Relaxed structures from a DFT study of Cd on In's site at the P core of the 30° Shockley partial in InP (F-43m)

They can include metastable forms and reference structures, such as a clean host or a free molecule. Learned potentials proposed many of the starting structures, and made any amorphous part.

The defect in the dipole's cell (CdIn287P288, charge +1), relaxed in r2SCAN:
576
Lattice="22.3452 -20.4671 0.9988 21.172 20.4671 -0.9253 0 0 16.707" pbc="T T T"
P 13.006 9.783 -0.406
P 27.513 9.781 -0.251
In 15.432 10.624 -0.282
In 29.907 10.65 -0.337
P 15.466 13.193 -0.261
P 17.89 6.381 -0.231
P 25.14 6.376 -0.189
In 20.304 7.221 -0.191
In 27.538 7.232 -0.245
P 20.283 9.779 -0.209
In 22.695 10.627 -0.201
P 22.699 13.183 -0.164
In 17.892 14.037 -0.18
In 25.106 14.037 -0.196
In 25.203 3.824 -0.124
P 17.963 16.6 -0.092
P 25.131 16.589 -0.113
In 20.392 17.468 -0.065
In 15.816 0.416 0.042
In 22.936 0.414 0.034
P 13.5 -0.5 0.127
In 13.557 -3.014 0.31
In 27.992 -2.993 0.25
P 30.526 -7.236 0.397
P 32.97 -3.755 0.387
In 11.177 -6.55 0.489
In 32.945 -6.349 0.491
P 11.232 -4.045 0.509
P 8.739 -7.282 0.625
In 6.351 -3.004 0.742
In 35.415 -2.971 0.83
P 6.373 -0.446 0.893
In 4.051 0.469 1
P 42.941 -0.438 1.086
In 40.552 0.429 1.141
P 35.65 -0.417 1.234
P 4.406 3.003 1.243
In 6.869 3.822 1.3
P 6.922 6.383 1.42
In 35.961 3.924 1.503
P 35.977 6.459 1.551
In 9.362 7.195 1.611
P 9.959 -0.645 1.673
P 11.884 2.908 1.698
P 33.548 3.154 1.72
In 31.141 7.298 1.709
P 31.133 9.835 1.734
In 11.794 10.654 1.663
In 14.291 3.808 1.825
P 14.24 6.373 1.756
P 28.76 6.396 1.837
In 16.66 7.219 1.845
P 16.651 9.783 1.818
In 26.308 10.63 1.845
P 19.178 2.974 1.95
In 28.801 3.846 1.903
P 21.522 6.375 1.906
In 23.928 7.224 1.9
P 23.902 9.779 1.885
In 19.07 10.627 1.877
P 19.091 13.189 1.912
P 26.304 13.182 1.879
In 21.507 14.042 1.932
P 26.42 2.97 1.969
In 21.585 3.82 1.973
P 21.565 16.601 2.021
In 23.979 17.468 1.999
P 31.314 -0.452 2.079
P 24.178 -0.444 2.121
In 12.251 0.389 2.119
In 19.348 0.425 2.14
In 26.567 0.419 2.096
In 33.551 0.676 2.142
In 21.944 -16.616 2.239
P 16.957 -0.427 2.185
P 19.529 -17.482 2.281
P 22.008 -14.06 2.329
In 24.428 -13.211 2.337
In 21.995 -6.39 2.34
P 21.929 -3.836 2.265
In 17.1 -2.977 2.303
In 24.338 -2.995 2.278
In 17.216 -13.175 2.39
P 24.446 -10.651 2.37
P 17.206 -10.629 2.422
In 19.616 -9.785 2.373
In 26.869 -9.813 2.417
P 19.585 -7.233 2.356
P 26.858 -7.249 2.389
P 14.715 -3.859 2.417
P 29.237 -3.839 2.37
In 31.66 -2.989 2.426
In 14.757 -6.404 2.452
In 29.278 -6.407 2.465
In 9.964 -3.102 2.494
P 31.725 -10.69 2.562
In 12.376 -9.807 2.567
P 12.358 -7.266 2.612
P 34.163 -7.23 2.604
In 7.534 -6.435 2.721
In 36.598 -6.419 2.818
P 7.558 -3.89 2.783
In 7.825 0.414 2.82
P 36.659 -3.849 2.902
In 39.109 -3.018 3.003
P 2.956 -0.439 3.104
P 39.361 -0.463 3.22
In 0.573 0.436 3.152
In 37.001 0.417 3.297
P 8.131 2.922 3.378
P 37.114 2.981 3.553
In 10.596 3.71 3.726
P 10.582 6.301 3.721
In 34.779 7.287 3.66
In 32.342 4.008 3.815
P 32.349 6.523 3.8
In 12.999 7.198 3.827
P 13.005 9.778 3.771
In 29.926 10.662 3.837
P 17.884 6.371 3.947
In 27.548 7.246 3.929
P 27.525 9.796 3.924
In 15.429 10.625 3.897
P 15.456 13.195 3.92
P 15.521 2.964 3.959
P 30.017 2.986 3.984
In 17.944 3.81 4.023
P 25.15 6.381 3.986
In 20.3 7.219 3.987
P 20.284 9.779 3.967
In 22.697 10.633 3.976
P 22.714 13.192 4.011
In 17.883 14.033 4.002
In 25.125 14.053 3.98
P 22.814 2.97 4.07
In 25.208 3.827 4.051
P 17.944 16.595 4.098
P 25.189 16.613 4.061
In 20.37 17.459 4.118
P 27.735 -0.457 4.219
P 20.595 -0.437 4.214
In 15.657 0.417 4.23
In 22.982 0.42 4.205
In 30.094 0.425 4.16
P 23.127 -17.474 4.327
In 25.554 -16.614 4.336
In 18.345 -16.611 4.382
P 25.627 -14.057 4.431
In 20.808 -13.201 4.424
P 23.209 -7.242 4.436
In 18.381 -6.39 4.45
P 18.324 -3.84 4.382
P 25.566 -3.848 4.385
In 20.721 -2.988 4.351
In 27.98 -3.005 4.432
P 13.22 -0.438 4.363
P 18.395 -14.055 4.465
In 28.056 -13.218 4.498
P 28.088 -10.652 4.518
P 20.816 -10.644 4.459
In 16.008 -9.793 4.525
In 23.231 -9.799 4.455
P 15.981 -7.249 4.522
In 25.627 -6.406 4.465
In 13.48 -2.983 4.476
P 13.604 -10.647 4.622
In 30.516 -9.812 4.63
P 30.527 -7.232 4.573
P 32.982 -3.757 4.563
In 11.118 -6.354 4.676
In 32.948 -6.352 4.667
P 11.063 -3.772 4.701
P 8.736 -7.258 4.801
In 6.437 -3.001 4.91
In 35.442 -3.006 4.992
P 6.723 -0.441 5.01
In 4.285 0.426 5.138
P 42.874 -0.447 5.285
In 33.543 0.669 5.326
P 35.781 -0.464 5.386
In 40.497 0.435 5.351
P 4.443 2.981 5.407
In 6.888 3.81 5.46
P 6.931 6.375 5.583
In 35.974 3.921 5.656
P 35.98 6.457 5.735
In 9.367 7.193 5.78
In 11.795 10.655 5.84
P 11.838 2.884 5.914
P 33.568 3.131 5.86
P 14.228 6.353 5.941
In 31.137 7.306 5.911
P 31.133 9.842 5.918
In 14.271 3.784 6.025
P 28.757 6.401 6.014
In 16.653 7.208 6.023
P 16.648 9.774 5.992
In 26.308 10.627 6.02
P 19.189 2.974 6.125
P 26.417 2.97 6.147
In 21.594 3.821 6.148
In 28.796 3.851 6.058
P 21.525 6.376 6.08
In 23.931 7.225 6.072
P 23.902 9.778 6.061
In 19.069 10.621 6.053
P 19.095 13.183 6.085
P 26.3 13.178 6.06
In 21.511 14.041 6.104
P 31.433 -0.409 6.229
P 21.574 16.601 6.187
In 23.988 17.477 6.158
P 16.974 -0.437 6.278
P 24.169 -0.445 6.319
In 19.364 0.424 6.271
In 26.552 0.42 6.303
In 21.933 -16.611 6.422
P 19.517 -17.478 6.463
P 22.002 -14.055 6.508
In 24.42 -13.2 6.516
P 24.445 -10.642 6.547
P 19.586 -7.235 6.543
In 21.996 -6.393 6.523
P 14.714 -3.858 6.536
P 21.931 -3.838 6.453
P 29.253 -3.824 6.544
In 17.104 -2.986 6.456
In 24.339 -2.997 6.46
In 17.219 -13.178 6.568
P 17.208 -10.632 6.609
In 19.618 -9.787 6.555
In 26.869 -9.804 6.597
P 26.863 -7.24 6.565
In 14.763 -6.406 6.606
In 29.285 -6.394 6.641
In 31.674 -2.955 6.591
In 12.107 0.398 6.551
P 31.727 -10.693 6.734
In 12.378 -9.812 6.704
P 12.363 -7.271 6.705
P 34.161 -7.229 6.783
In 7.531 -6.447 6.91
In 9.933 -3.1 6.927
In 36.595 -6.413 7.004
P 7.531 -3.903 7.003
P 36.645 -3.842 7.1
In 39.091 -3.002 7.189
P 2.998 -0.428 7.194
In 7.682 0.443 7.238
In 0.608 0.436 7.272
P 39.281 -0.441 7.426
In 36.905 0.478 7.531
P 8.092 2.964 7.578
P 9.935 -0.627 7.744
P 37.099 3.019 7.741
In 34.768 7.302 7.836
In 10.57 3.734 7.942
P 10.574 6.318 7.9
P 13.006 9.783 7.947
In 32.35 3.916 7.972
P 32.362 6.459 7.971
In 12.996 7.204 8.008
In 29.909 10.652 8.017
P 15.555 2.972 8.137
P 17.893 6.386 8.124
In 27.54 7.233 8.108
P 20.285 9.782 8.145
P 27.514 9.783 8.102
In 15.433 10.623 8.072
P 15.466 13.192 8.092
P 29.999 3.006 8.155
In 17.963 3.831 8.198
In 25.205 3.825 8.23
P 25.141 6.377 8.165
In 20.309 7.225 8.164
In 22.697 10.629 8.153
P 22.702 13.185 8.189
In 17.892 14.036 8.174
In 25.109 14.039 8.158
P 25.134 16.592 8.24
In 30.183 0.47 8.289
P 22.809 2.968 8.25
P 17.963 16.599 8.261
In 20.392 17.468 8.29
P 20.545 -0.432 8.395
P 27.806 -0.439 8.384
In 15.863 0.437 8.386
In 22.943 0.415 8.386
P 23.139 -17.475 8.493
In 25.567 -16.616 8.495
In 20.703 -2.983 8.527
P 13.526 -0.48 8.474
In 18.343 -16.607 8.567
P 18.397 -14.053 8.646
P 25.631 -14.058 8.596
In 20.809 -13.199 8.605
P 20.821 -10.644 8.639
In 23.236 -9.797 8.636
P 23.217 -7.24 8.615
In 18.366 -6.384 8.628
In 25.633 -6.4 8.643
P 18.3 -3.831 8.56
P 25.578 -3.84 8.562
In 27.992 -2.992 8.605
In 28.063 -13.228 8.666
P 28.09 -10.659 8.691
In 15.992 -9.785 8.701
P 15.96 -7.236 8.699
P 30.525 -7.233 8.748
P 32.97 -3.754 8.74
In 13.557 -3.03 8.65
P 13.577 -10.618 8.801
In 30.515 -9.812 8.802
In 11.182 -6.555 8.845
In 32.945 -6.348 8.843
P 11.231 -4.044 8.862
P 8.742 -7.279 8.979
In 6.355 -3.003 9.1
In 35.414 -2.971 9.183
P 6.399 -0.442 9.24
P 42.941 -0.439 9.442
In 4.066 0.468 9.35
In 40.552 0.429 9.495
P 35.648 -0.417 9.588
P 4.41 3.003 9.595
In 6.869 3.828 9.662
P 6.922 6.388 9.771
In 35.961 3.924 9.857
P 35.977 6.459 9.906
P 9.989 -0.63 9.987
In 9.361 7.206 9.961
In 11.795 10.658 10.017
P 11.89 2.915 10.064
P 33.548 3.153 10.075
P 14.243 6.379 10.114
In 31.141 7.3 10.063
P 31.134 9.838 10.088
In 14.298 3.815 10.197
P 28.761 6.398 10.191
In 16.664 7.223 10.203
P 16.653 9.786 10.172
P 23.905 9.782 10.239
In 19.073 10.629 10.231
In 26.311 10.635 10.199
P 26.309 13.187 10.232
P 19.184 2.977 10.309
P 26.42 2.971 10.323
In 21.59 3.823 10.329
In 28.802 3.847 10.257
P 21.525 6.378 10.26
In 23.931 7.228 10.254
P 19.093 13.191 10.265
In 21.51 14.044 10.286
P 31.313 -0.452 10.433
P 21.568 16.603 10.374
In 23.983 17.47 10.354
P 16.962 -0.424 10.533
P 24.178 -0.443 10.477
In 12.277 0.399 10.499
In 19.353 0.427 10.489
In 26.566 0.42 10.451
In 33.55 0.675 10.501
P 19.529 -17.482 10.636
In 21.944 -16.616 10.594
P 21.93 -3.835 10.621
In 24.339 -2.995 10.633
P 22.008 -14.06 10.684
In 17.216 -13.175 10.745
In 24.428 -13.211 10.692
P 24.447 -10.651 10.725
In 19.616 -9.784 10.728
P 19.586 -7.233 10.713
P 26.858 -7.249 10.743
In 21.996 -6.389 10.695
P 29.237 -3.839 10.724
In 17.101 -2.975 10.652
P 17.206 -10.629 10.778
In 26.869 -9.812 10.772
In 14.756 -6.396 10.8
In 29.278 -6.406 10.819
P 14.713 -3.85 10.762
In 31.659 -2.989 10.779
P 31.724 -10.683 10.91
In 12.376 -9.8 10.923
In 9.975 -3.088 10.851
P 12.358 -7.257 10.972
P 34.163 -7.227 10.956
In 7.539 -6.428 11.077
P 7.567 -3.881 11.136
In 36.599 -6.417 11.172
In 7.841 0.434 11.168
P 36.66 -3.848 11.255
In 39.11 -3.018 11.356
P 2.968 -0.437 11.454
In 0.582 0.436 11.503
P 39.361 -0.463 11.573
In 37.001 0.416 11.65
P 8.147 2.937 11.727
P 37.115 2.981 11.907
In 34.779 7.29 12.013
In 10.617 3.739 12.108
P 10.581 6.326 12.063
P 13.007 9.787 12.124
In 32.342 4.009 12.169
P 32.35 6.524 12.154
In 13 7.208 12.186
In 29.928 10.669 12.191
P 15.525 2.968 12.32
P 30.017 2.986 12.338
P 17.888 6.375 12.303
P 25.151 6.382 12.34
In 20.302 7.222 12.341
In 27.549 7.248 12.282
P 20.287 9.782 12.321
P 27.527 9.799 12.278
In 15.431 10.629 12.251
In 22.699 10.635 12.329
P 15.458 13.199 12.273
In 25.128 14.056 12.334
P 22.815 2.971 12.426
In 17.94 3.814 12.38
In 25.209 3.828 12.406
P 22.717 13.195 12.364
In 17.885 14.035 12.356
P 25.195 16.616 12.414
In 30.093 0.425 12.515
P 17.946 16.597 12.451
In 20.372 17.461 12.471
P 27.734 -0.457 12.574
P 20.587 -0.434 12.57
In 15.642 0.413 12.574
In 22.977 0.42 12.56
P 23.13 -17.475 12.68
In 18.345 -16.61 12.736
In 25.557 -16.615 12.69
P 18.317 -3.834 12.736
P 25.565 -3.848 12.74
In 20.715 -2.985 12.704
P 13.234 -0.415 12.708
P 18.396 -14.055 12.82
P 25.63 -14.057 12.784
In 20.808 -13.2 12.778
P 20.816 -10.643 12.814
In 23.232 -9.798 12.81
P 23.209 -7.241 12.791
In 18.378 -6.384 12.803
In 25.627 -6.406 12.82
In 27.98 -3.005 12.786
In 13.481 -2.941 12.819
In 28.06 -13.219 12.855
P 28.09 -10.653 12.871
In 16.006 -9.786 12.878
P 15.977 -7.242 12.874
P 30.528 -7.232 12.926
P 32.983 -3.756 12.917
P 13.604 -10.644 12.976
In 30.518 -9.811 12.984
In 32.949 -6.351 13.02
In 11.117 -6.325 13.035
P 11.062 -3.743 13.067
P 8.74 -7.251 13.156
In 6.444 -2.994 13.268
In 35.443 -3.005 13.345
P 6.739 -0.437 13.361
In 4.299 0.426 13.491
P 42.877 -0.445 13.635
P 35.782 -0.464 13.74
In 40.5 0.435 13.702
In 33.543 0.669 13.675
P 4.447 2.982 13.76
In 6.896 3.802 13.818
P 6.937 6.371 13.936
In 35.974 3.921 14.009
P 35.98 6.457 14.087
In 9.371 7.196 14.135
P 11.825 2.888 14.235
P 33.569 3.131 14.213
In 11.795 10.658 14.194
P 14.233 6.36 14.292
In 31.137 7.307 14.264
P 16.651 9.778 14.346
P 31.132 9.843 14.271
In 14.228 3.784 14.368
In 28.796 3.851 14.411
P 21.524 6.376 14.434
P 28.757 6.401 14.367
In 16.652 7.213 14.377
In 23.93 7.224 14.426
P 23.902 9.778 14.414
In 19.071 10.624 14.406
In 26.307 10.627 14.374
P 19.096 13.185 14.438
P 26.3 13.177 14.414
P 19.185 2.975 14.48
P 26.416 2.97 14.501
In 21.59 3.821 14.503
In 21.512 14.043 14.457
P 21.576 16.602 14.54
In 23.99 17.478 14.511
P 16.959 -0.43 14.635
P 31.434 -0.409 14.582
In 19.347 0.423 14.627
P 24.165 -0.445 14.673
In 26.549 0.419 14.657
P 19.518 -17.478 14.816
In 21.935 -16.611 14.775
P 21.926 -3.836 14.807
In 17.088 -2.978 14.809
In 24.335 -2.996 14.814
P 22.004 -14.055 14.861
In 17.218 -13.175 14.921
In 24.422 -13.201 14.87
P 24.447 -10.642 14.901
In 19.616 -9.784 14.908
P 19.582 -7.232 14.896
P 26.864 -7.241 14.919
In 21.993 -6.391 14.876
P 14.7 -3.847 14.886
P 29.253 -3.826 14.897
In 31.675 -2.955 14.945
Cd 12.093 0.409 14.899
P 17.206 -10.629 14.962
In 26.871 -9.805 14.951
In 14.757 -6.39 14.957
In 29.286 -6.396 14.996
P 31.728 -10.689 15.088
In 12.376 -9.805 15.055
P 12.36 -7.265 15.056
P 34.162 -7.227 15.136
In 7.529 -6.443 15.263
In 9.926 -3.049 15.305
In 36.596 -6.412 15.357
P 7.534 -3.904 15.358
P 36.647 -3.84 15.454
In 39.093 -3.001 15.542
P 2.999 -0.427 15.543
In 0.609 0.436 15.623
In 7.694 0.417 15.612
P 39.283 -0.44 15.778
In 36.907 0.478 15.883
P 8.089 2.951 15.933
P 9.938 -0.606 16.145
P 37.099 3.019 16.093
In 34.768 7.302 16.188
In 10.575 3.727 16.25
In 32.35 3.915 16.324
P 10.571 6.319 16.257
P 32.362 6.459 16.323
In 12.992 7.203 16.355
P 15.538 2.961 16.476
P 29.999 3.006 16.508
In 17.943 3.823 16.546
In 30.183 0.469 16.642
P 22.807 2.966 16.604
P 20.538 -0.431 16.75
P 27.806 -0.44 16.737
P 23.14 -17.476 16.846
In 25.569 -16.617 16.848
In 18.344 -16.607 16.919
P 25.634 -14.059 16.949
P 18.292 -3.828 16.912
P 25.578 -3.841 16.914
In 20.696 -2.982 16.88
P 18.397 -14.053 16.998
In 20.809 -13.199 16.957
In 28.068 -13.232 17.018
P 28.092 -10.662 17.045
P 20.821 -10.643 16.99
In 23.236 -9.797 16.988
P 23.216 -7.24 16.967
In 18.362 -6.38 16.981
In 25.633 -6.4 16.995
In 15.989 -9.781 17.054
P 15.955 -7.232 17.05
P 13.577 -10.618 17.151
In 30.518 -9.816 17.159
